First-principles data

Q: What does r2SCAN ΔSCF on r2SCAN+rVV10 geometries give for a surface Ni atom (bonded to 6 Al and 3 Ni, and to N of the adsorbate; 0.1 Å below the adsorbate-free surface's top heavy atom) beside intact adsorbed N2O on clean NiAl(110) (surface concentration Γ = 1.08 nm⁻²) (remark: its lab check passed, but had no case like this; at best metastable, as a reacted form is lower)?
A: The E_B(Ni 2p3/2) (E_F = 0, calibrated to one experimental line) is 852.62 eV, the binding energy offset of the nickel 2p3/2 photoemission peak from the substrate's own peak is -0.25 eV, the initial-state contribution to the Ni 2p3/2 core-level shift relative to the substrate peak is -0.16 eV and the final-state term of ΔE_B(Ni 2p3/2) relative to the substrate peak is -0.09 eV.

Task: estimate the HSE06 on r2SCAN geometries result for an O atom (bonded to 1 In and 2 Ga; 3.45 Å from the defect) at an O vacancy holding one H (charge +1; as H on metal; the missing O was bonded to 2 Ga and 1 Zn; nearest metals Ga at 1.8 Å, Ga at 2.1 Å, Zn at 2.7 Å, In at 3.6 Å and In at 3.9 Å) in amorphous InGaZnO4 of low density (5.24 g/cm³) (remark: such values missed their lab check; a learned potential made the glass).
Answer: ¹⁷O quadrupole coupling C_Q (eQV_zz/h) 3.06 MHz

Q: What does r2SCAN+rVV10 give for baddeleyite-type (P21/c) Hf0.5Zr0.5O2 with Si substituting 6.25% of the cations and uncompensated vacancies on 1.56% of the O sites (fully relaxed, single Hf15Zr15Si2O63 SQS) (remark: not checked against measurements)?
A: The average low-frequency dielectric constant at constant strain is 18.4, the average ion-clamped dielectric constant ε_∞ is 4.73, the lowest principal clamped static permittivity ε^S is 15.6, the second-largest principal static permittivity at constant strain is 18.7 and the ε_max^S (static, largest principal value) is 20.9.

Q: What does r2SCAN+rVV10 give for a 3-atom Pd cluster on Cu(111) (lowest flat-lying form)?
A: The shortest Pd-Pd bond length in the cluster is 2.72 angstrom, the shortest interatomic distance to Cu in the surface is 2.45 angstrom, the net atomic charge summed over the cluster, Bader method is -0.52 e, the Hirshfeld-partitioned net spin moment on the supported cluster is 0.0 Bohr magnetons and the adhesion energy of the cluster to the support, without cluster relaxation energy (positive = attractive) is 7.82 eV.

Task: estimate the r2SCAN+rVV10 result for Al–Si co-doped polar o-phase HfO2 (Pca2_1) with Al on 12.5% and Si on 6.25% of cation sites, compensated by vacancies on 3.12% of O sites (σ = 0, Hf26Al4Si2O62 SQS (one configuration), monodomain, direction 1 = longest axis, direction 3 = +P defined from the fluorite structure) (remark: not checked against measurements).
Answer: film piezoelectric modulus d33,f under substrate clamping, along c -5.37 pm/V

Task: estimate the HSE06 on r2SCAN geometries result for interstitial H (charge 0; as H on metal; nearest metals Zn at 1.8 Å, Ga at 2.6 Å, Zn at 2.8 Å, In at 2.8 Å and In at 3.1 Å) in a-In–Ga–Zn–O with cation ratio In:Ga:Zn = 4:2:3 (remark: not checked against measurements; a learned potential made the glass; the structure isn't a minimum in HSE06; this form is never the stable one in HSE06).
Answer: standard deviation σ of the entire In, Ga and H hyperfine pattern in ESR 20.1 mT, standard deviation of the full EPR spectrum due to In, Ga and H hyperfine splittings excluding the largest-contributing nucleus 7.9 mT and spin participation ratio (as a fraction of a cell of about 170 atoms) 0.028

Q: What does PBEsol ΔSCF on r2SCAN+rVV10 geometries give for a surface Al atom (bonded to 3 O, and to O of the adsorbate; 0.5 Å above the adsorbate-free surface's top heavy atom) beside intact adsorbed CF3COOH on bare (0001) surface of α-Al2O3 (surface concentration Γ = 0.73 nm⁻²) (remark: its lab check passed, but had no case like this; at best metastable, as a reacted form is lower; a bond of the surface opens)?
A: The binding energy offset of the aluminum 2p3/2 photoemission peak from the substrate's own peak is 0.08 eV.

Task: estimate the r2SCAN+rVV10 result for the reaction Ga(CH3)3(g) + H* → Ga(CH3)2* + CH4(g) (exchange with a surface group; the molecule's C atom bonds to the surface group's H atom, and the rest of the molecule stays on the surface) at a surface Ga atom on H-terminated GaN(0001) (75% H coverage of the top-layer atoms, lateral cell area 1.05 nm²) (remark: not checked against measurements; other bonds change too; the product isn't quite the equation's).
Answer: reverse barrier height with respect to the products in their adsorbed state 0.88 eV

Task: estimate the transition-state theory on optB88-vdW//r2SCAN+rVV10 result for the reaction O-[C4H12NSi]* + MoCl5 → O-MoCl4* + [C4H12NSi]Cl at a full inhibitor layer of bis(dimethylamino)dimethylsilane (bound by SiMe2(NMe2)2 + H* → SiC4H12N* + C2H7N; 1.7 per nm²) on amorphous HfO2 with 6.7 OH per nm² (1.19 nm² cell, gas at 10 Pa) (remark: not checked against measurements; an unconfirmed saddle; one patch of a glass that a learned potential made; other bonds change too; with estimated vibrations).
Answer: log k (base 10, k in s⁻¹) for the surface reaction from the adsorbed state at 400 °C 6.4

Q: What does r2SCAN give for an In atom (neighbours O at 2.08, 2.11, 2.14, 2.15 and 2.23 Å; nearest metal Zn at 3.06 Å; 4.76 Å from the defect) at an O vacancy (charge +1; the missing O was bonded to 2 In, 1 Ga and 1 Zn; nearest metals Ga at 1.9 Å, In at 2.1 Å, Zn at 2.5 Å, In at 2.7 Å and Ga at 3.0 Å) in a-In–Ga–Zn–O with cation ratio In:Ga:Zn = 1:1:2 (remark: not checked against measurements; a learned potential made the glass; this method's Ga and In couplings were 30 to 70% too small in two measured radicals; the isotropic part lacks core polarization; this form is never the stable one in HSE06)?
A: The isotropic part of the ¹¹⁵In hyperfine tensor is 150 MHz, the ¹¹⁵In hyperfine interaction along the principal axis of weakest coupling is 145 MHz, the ¹¹⁵In hyperfine coupling tensor principal component (intermediate in magnitude) is 146 MHz and the largest-magnitude principal value of the ¹¹⁵In hyperfine tensor is 159 MHz.

Q: What does B3LYP-D4/C-PCM with no outer waters give for the aqueous [TiO(C2H2O4)(H2O)4]²⁺ ion (distorted octahedral, singlet, ligand bound by 1 carboxyl O, protonated at carboxyl O ×2; ligand, in any protonation state: oxalate)?
A: The harmonic frequency of the highest-energy normal mode is 3801 cm^-1.

Q: What does transition-state theory on rev-vdW-DF2//r2SCAN+rVV10 give for the reaction Ru(PhEt)(Et-chd) → Ru(PhEt)* + Et-chd (Ru(PhEt)(Et-chd) = (1-ethyl-1,4-cyclohexadiene)(ethylbenzene)ruthenium) on methyl-functionalized amorphous SiO2 (model of SiOCH) with 2.8 Si-CH3/nm² and 1.4 OH/nm² (1.45 nm² supercell, gas pressure 10 Pa) (remark: this method missed its lab check on sticking probabilities; a lower path may exist; an upper limit; from a constrained structure, not a true saddle; one patch of a glass that a learned potential made; the slab may have a lower form; with estimated vibrations)?
A: The Arrhenius E_a of the reaction from the adsorbed state at 250 °C is 1.89 eV, the log k (base 10, k in s⁻¹) for the surface reaction from the adsorbed state at 250 °C is -6.2 and the log10 of the reaction probability at 250 °C is -18.3.

Q: What does HSE06-D3//r2SCAN+rVV10 give for hexafluoroacetylacetone (enol) adsorbed on bare rutile SnO2(110) (undissociated, 0.78 molecules/nm²) (remark: not checked against measurements; depends on the slab's thickness; at best metastable, as a reacted form is lower in r2SCAN+rVV10)?
A: The adsorption energy, defined as E(adsorbate/surface) − E(surface) − E(free adsorbate) is -2.34 eV.

Task: estimate the scalar-relativistic r2SCAN result for an isolated pair of neutral Tc and Pt atoms (lowest electronic state found, spin-unrestricted).
Answer: total spin squared ⟨S²⟩ at an interatomic distance of 1.5 Å 0.75, total spin squared ⟨S²⟩ at an interatomic distance of 1.6 Å 0.75, total spin squared ⟨S²⟩ at an interatomic distance of 1.8 Å 8.78, total spin squared ⟨S²⟩ at an interatomic distance of 2 Å 8.79 and total spin squared ⟨S²⟩ at an interatomic distance of 2.2 Å 8.80

Task: estimate the PBEsol result for randomly distributed O interstitials in RuSi [No. 221] (concentration of 2.8 per 100 host sites).
Answer: typical nearest-neighbor distance d(O–O) 4.50 angstrom, typical nearest-neighbor distance from O to Ru 2.03 angstrom, typical nearest-neighbor distance from O to Si 1.77 angstrom, typical nearest-neighbor distance d(Ru–Ru) 2.88 angstrom, typical nearest-neighbor distance from Ru to Si 2.46 angstrom and typical nearest-neighbor distance d(Si–Si) 2.87 angstrom

Task: estimate the r2SCAN result for wz-AlN with a cation-site In concentration of 8.33% ((0001) epitaxial film, biaxial strain of -1%, alloy modelled by one Al44In4N48 SQS, spatially uniform P reversal passing through hexagonal BN-like layers) (remark: the same calculation in r2SCAN+rVV10 missed its lab check; real films switch at far lower fields).
Answer: homogeneous-switching coercive field from the path's steepest slope, forward 43.7 MV/cm and intrinsic coercive field from the maximum slope of the switching path, backward 43.8 MV/cm

Task: estimate the r2SCAN result for an O vacancy with added F near the interface of amorphous SiO2 on amorphous InGaZnO4 (6.4 Å into the amorphous InGaZnO4 from interface 1) (remark: one site in one model; not checked against measurements).
Answer: fluorine binding energy (positive when bound, relative to the free atom) for a charge-conserving reaction at q = +1 6.11 eV

Task: estimate the r2SCAN+rVV10 result for N at the coincidence interface of Ir(111) with two sheets of graphene (one solute atom per 0.83 nm², matched at 13:16 surface cells, rotated by 13.9°, graphene strained by -0.5% and -0.5%) (remark: the same calculation in r2SCAN missed its lab check; an idealized interface, with no sites tried inside the graphene).
Answer: Rice-Wang strengthening energy η per solute atom (η < 0 for embrittlement, solute on the graphene side after separation) 4.62 eV and change in the work of separation per area (solute on the graphene fracture surface) 0.89 J/m²

Q: What does r2SCAN give for interstitial Na at the prismatic stacking fault on (11-20) in ZnO [P63mc] (with a shift of 1/2[1-101], charge +1) (remark: not checked against measurements)?
A: The segregation energy at the lowest-energy site in the fault (negative = bound) is -1.607 eV.

Task: estimate the r2SCAN+rVV10 result for the band of the bend of CH bonded to two C and Ru (the 6th highest in wavenumber of 7 such; 2 modes per cell) at the reacting site after the step aniline → NHPh* + H* (aniline dissociates at a bond to H) on bare Ru(0001) (1.0 nm² cell) (remark: not checked against measurements; the product may have lower forms).
Answer: out-of-plane IR intensity per cell 0.3 km/mol

Task: estimate the HSE06 (partly with r2SCAN force constants) + T-matrix and Boltzmann transport result for silicon vacancies in Si (q = +2, n_def = 1 × 10²⁰ cm⁻³, no scattering by free carriers) (remark: the same calculation in r2SCAN missed its lab check on dopants that give free carriers; the change in the bonds probably reaches beyond the atoms calculated; from a small supercell, whose images affect the defect strongly; a lower structure may have been missed; this charge state may not be the stable one; rough, as an atom is too loosely held to be harmonic).
Answer: mean phonon relaxation rate due to defect scattering at 1 THz 2.7 ns⁻¹, mean phonon relaxation rate due to defect scattering at 1.5 THz 40 ns⁻¹, mean phonon relaxation rate due to defect scattering at 2 THz 830 ns⁻¹, mean phonon relaxation rate due to defect scattering at 3 THz 130 ns⁻¹, mean phonon relaxation rate due to defect scattering at 4 THz 160 ns⁻¹ and mean phonon relaxation rate due to defect scattering at 6 THz 140 ns⁻¹

Q: What does DLPNO-CCSD(T)/CBS//B3LYP-D4 plus ωB97M-V/SMD solvation give for the acidic hydrolysis of the SiC or SiCO cluster model Si(CH2SiH3)(OH)2-CH2SiH3 at its Si–C bond by H3O⁺ in the aqueous phase (1 M etchant, +3 explicit H2O, direct reaction, no adduct formed) (remark: this method missed its lab check; the change with temperature is unreliable; a lower path may exist; probably too high, as the hydronium must stay beside the bond)?
A: The log10(k_Eyring/s⁻¹) per bond at 80 °C with 1 mol/L etchant is -13.2 and the log10(k_Eyring/s⁻¹) per bond at 160 °C with 1 mol/L etchant is -10.2.

Task: estimate the PBEsol result for layered hexagonal phase of GaN with a gadolinium cation fraction of 50%, constrained to stay flat (fully relaxed, single Ga24Gd24N48 SQS) (remark: not checked against measurements).
Answer: energy above the wurtzite phase 153.0 meV per formula unit

Q: What does PBEsol give for W [No. 229] (pure shear stress on the (123) plane in the [11-1] direction) (remark: not checked against measurements)?
A: The engineering shear strain γ at the ideal shear strength is 21 %.

Q: What does transition-state theory on PBE0-D3(BJ) give for the gas-phase reaction MoOBr4 + H2 → Mo(O)HBr3 + HBr (remark: not checked against measurements)?
A: The common logarithm of the pseudo-unimolecular rate constant in s⁻¹ at 200 °C with the co-reactant at 100 Pa is -7.7, the common logarithm of the pseudo-unimolecular rate constant in s⁻¹ at 300 °C with the co-reactant at 100 Pa is -5.6 and the common logarithm of the pseudo-unimolecular rate constant in s⁻¹ at 400 °C with the co-reactant at 100 Pa is -4.2.

Q: What does HSE06+rVV10 on r2SCAN+rVV10 geometries give for Bi adatom on a free-standing 1T-ZrS2 monolayer with a nearest-neighbour S divacancy across the layer, one vacancy in the top and one in the bottom face (remark: not checked against measurements; may not be converged; the empty opening is metastable; leaving the opening costs more)?
A: The through-plane migration barrier across the sheet from the landing site is 1.93 eV.

Q: What does scalar-relativistic r2SCAN give for the isolated neutral C–Mg diatomic system (positive sign corresponds to δ+ on Mg, lowest electronic state obtained)?
A: The dipole moment μ at an interatomic distance of 0.7 Å is 1.13 D, the dipole moment μ at an interatomic distance of 0.8 Å is 6.43 D, the dipole moment μ at an interatomic distance of 0.9 Å is 6.49 D, the dipole moment μ at an interatomic distance of 1 Å is 6.49 D, the dipole moment μ at an interatomic distance of 1.1 Å is 1.78 D and the dipole moment μ at an interatomic distance of 1.2 Å is 2.50 D.

Task: estimate the scalar-relativistic PBE0 result for the isolated neutral Na–Zn diatomic system (lowest potential curve found, separated-atom asymptote set to zero) (remark: not checked against measurements).
Answer: interatomic potential energy U(r) at r = 0.15 Å 11037.2 eV, interatomic potential energy U(r) at r = 0.2 Å 6321.5 eV, interatomic potential energy U(r) at r = 0.25 Å 4039.2 eV, interatomic potential energy U(r) at r = 0.3 Å 2653.9 eV, interatomic potential energy U(r) at r = 0.35 Å 1788.1 eV and interatomic potential energy U(r) at r = 0.4 Å 1245.0 eV

Q: What does RPBE//rev-vdW-DF2 give for the reaction CH3Br* → CH3* + Br* on Al-terminated Al3Ti(110)?
A: The transition-state energy relative to the adsorbed reactant is 0.76 eV and the E_TS − E(gas-phase reactant) is 0.78 eV.

Q: What does LC-ωPBE-D3(BJ)/SMD//B3LYP-D4 with no outer waters give for the aqueous equilibrium [RhCl(H2O)5]²⁺ + Cl⁻ ⇌ [RhCl2(H2O)4]⁺ + H2O (remark: the same calculation in ωB97M-V/SMD missed its lab check; the method's mean absolute error on like measurements is 8.8 log units)?
A: The base-10 logarithm of the binding constant K at 25 °C is 13.9.

Task: estimate the CCSD(T)//PBE0-D3(BJ) result for the gas-phase reaction TiCl3(OiPr) → TiCl3(OH) + propene (remark: not checked against measurements).
Answer: one-step activation enthalpy at 298 K 199.2 kJ mol⁻¹

Q: What does HSE06 on r2SCAN geometries give for an O atom (bonded to 4 In; 3.70 Å from the defect) at an O vacancy (charge 0; the missing O was bonded to 3 In and 1 Zn; nearest metals Zn at 1.9 Å, In at 2.1 Å, In at 2.2 Å, In at 2.7 Å and Zn at 3.3 Å) in amorphous indium-zinc oxide (1:1 In:Zn) (remark: such values missed their lab check; a learned potential made the glass; the structure isn't a minimum in HSE06; it may ionize in a larger cell)?
A: The ¹⁷O quadrupole coupling C_Q (eQV_zz/h) is 6.48 MHz.